DFT results

Ba₃FeSn₂O₉ [No. 164], neutral missing Ba atom (site 1 of 2), simulation box of 30 atoms / HSE03 / net spin magnetic moment per cell 6 μB / highest spin moment of any atom 3.135 μB
PdSiS₃ [No. 12], substitutional Au on the Pd site, sublattice concentration 1/6 / TPSS (remark: doubtful: the moment doesn't fit the electron count, so bands are partly filled on this k-mesh) / net spin magnetic moment per cell 0.856 μB / highest spin moment of any atom 0.250 μB
K₂RuO₂F₄ [No. 12], substitutional N on the O site, sublattice concentration 1/8 / r2SCAN+rVV10 / net spin magnetic moment per cell 1 μB
InCr₄CoSe₈ [No. 216], neutral Co on the Se site (next to 1 Co and 3 Cr), simulation box of 28 atoms / HSE06 (remark: doubtful) / net spin magnetic moment per cell 18.89 μB / highest spin moment of any atom 3.447 μB
epsilon-MoO₃, substitutional P on the Mo site, 25% P-doped / LDA / net spin magnetic moment per cell 1 μB / highest spin moment of any atom 0.290 μB
spinel Yb₂FeS₄, neutral missing Fe atom, simulation box of 28 atoms / HSE06 (remark: 4f moments left out) / net spin magnetic moment per cell 14 μB / highest spin moment of any atom 3.878 μB
Al₇P₆As [No. 160], neutral As on the Al site (site 4 of 7), simulation box of 56 atoms / AM05 / net spin magnetic moment per cell 0.000 μB / highest spin moment of any atom 0.000 μB
In₇GaP₄As₄ [No. 160], neutral missing P atom (site 1 of 4), simulation box of 48 atoms / HISS (remark: doubtful) / net spin magnetic moment per cell 1 μB